Crystal	Symmetry	System	Functional	Ru-Si bond length (4 nearest Si atoms) [angstrom]	Stretching force constant between ruthenium and each of its 4 nearest silicon atoms [eV/Å²]
3C-SiC	F-43m	Ru on C's site, neutral	r2SCAN	2.17	19.6